Mg substituting for Ga in beta-HGaO2 [Pmn21] (1 in 8) was studied in PBE0, where its computed HOMO-LUMO energy gap ΔEHL equals 0.000 eV, its cell spin magnetic moment equals 1 μ_B and its largest local spin magnetic moment μ_spin equals 0.364 μ_B.
ordered Hf₀.₅Zr₀.₅O₂ [I4₁/a] was studied in DFT-PBEsol, where its computed lowest direct bandgap equals 4.180 eV.
Within DFT-PBEsol, the (101̄0) surface plane of Nb₂CN [R3̄m] (5.4 Å slab) is found to have a near-Fermi-level density of states (DOS, window half-width ≈ 0.2 eV) of 0.464 states/eV per atom.
ordered Hf₀.₇₅Ti₀.₂₅N [Pmm2] was studied in DFT-PBE, where its near-Fermi-level density of states (DOS, window half-width ≈ 0.4 eV) equals 0.285 states/eV per atom.
Within MACE-MPA-0 (machine-learned potential), the (0001) surface plane of ilmenite CdSnO₃ [R3̄] (20.0 Å slab) is found to have a γ_surf of 0.63 J m⁻².
TiInO₃ [R3c] was studied in SCAN (remark: doubtful: it includes the strain energy of another functional's geometry), where its In₂O₃–Ti₂O₃ mixing energy (R3̄c endmembers as reference) equals 105.6 meV atom⁻¹.
Within PET-OMAD-S (machine-learned potential), a neutral Mo vacancy in MoSi₃C₄ [P3m1] (supercell size: 32 atoms, reference: pure elements) is found to have an energy of formation of 2.89 eV.
Cl substituting for N (next to 4 Hf and 2 Zr) in HfZrN2 [Pmma] (1 in 16) was studied in DFT (LDA) (remark: doubtful: it includes the strain energy of another functional's geometry), where its ΔE_sub equals 4.26 eV.
Within DFT-PBE, Ta₈Co₃Ni [P422] is found to have a near-Fermi-level density of states (DOS, window half-width ≈ 0.4 eV) of 0.930 states/eV per atom and a Ta₂Co–Ta₂Ni mixing energy (I4/mcm endmembers as reference) of -4.093 meV atom⁻¹.
Within r2SCAN+rVV10, Si₄GeC₃ [P4̄3m] (remark: doubtful) is found to have a near-Fermi-level density of states (DOS, window half-width ≈ 0.4 eV) of 0.087 states/eV per atom.
Within rSCAN, a neutral Ga-on-Al antisite in GaAlO₃ [R3c] (supercell size: 40 atoms, reference: pure elements) (remark: doubtful: it includes the strain energy of another functional's geometry) is found to have an energy of formation of 3.14 eV.
Within MACE-MPA-0 (machine-learned potential), EuZn₂As₂ [P3̄m1] is found to have a volume of 22.1 A^3/atom.
Within SevenNet-l3i5 (machine-learned potential), the (11-20) surface of wurtzite GaP [P63mc] (7.7 Å film) is found to have a γ_surf of 0.63 J m⁻². When GaP (zinc-blende, F-43m) is measured, the surface energy is 1.9 J/m² ((110) face).
Within DFT-HSE06, 3C-BaRuO₃ is found to have a largest local spin magnetic moment μ_spin of 1.275 μ_B.
Within MACE-MPA-0 (machine-learned potential), the (010) surface plane of Pt₃Ge [C2/m] (11.7 Å slab) is found to have a γ_surf of 1.63 J m⁻².
Cs2Pt3S2Se2 [Fmm2] was studied in DFT-PBE (remark: doubtful: it includes the strain energy of another functional's geometry), where its E_f equals -0.69 eV/atom.
A substitutional Zr impurity at the Al site in YAl₂N₃ [P3̄m1] (1-in-8 replacement) was studied in DFT-PBE, where its ΔE_sub equals -1.15 eV.
Within DFT-r2SCAN, a neutral Hf-on-Mg antisite in MgHfOs₂C₄ [P4mm] (supercell of 32 atoms) is found to have a near-Fermi-level density of states (DOS, window half-width ≈ 0.4 eV) of 0.375 states/eV per atom.
Within DFT-PBEsol, the (010) surface plane of PtPdGe₂ [Pmc2₁] (6.1 Å slab) is found to have an electron work function of 4.92 eV.
Within BLYP, a substitutional N impurity at the O site in rock-salt ZnO [Fm3̄m] (1-in-16 replacement) (remark: doubtful: the moment doesn't fit the electron count, so bands are partly filled on this k-mesh) is found to have a computed largest energy gap near the Fermi level of 0.663 eV and a computed HOMO-LUMO energy gap ΔEHL of 0.000 eV. As measured, undoped ZnO (phase not stated) has a band gap of 3.37 eV (direct, bulk, approximate).
The (110) surface plane of zinc-blende CdS (6.2 Å slab) was studied in PBE+D3, where its γ_surf equals 0.65 J m⁻².
A neutral O vacancy in CaSbAsO₆ [P312] (supercell of 27 atoms) was studied in DFT-PBEsol, where its maximum host-atom displacement Δr_max equals 0.433 angstrom.
ordered In₀.₅Al₁.₅O₃ [R3] was studied in DFT (LDA), where its computed energy gap equals 3.62 eV.
Within DFT-PBEsol, the (010) surface plane of ordered W₀.₆Mo₀.₄ [Fmmm] (8.9 Å slab) is found to have a γ_surf of 3.37 J m⁻².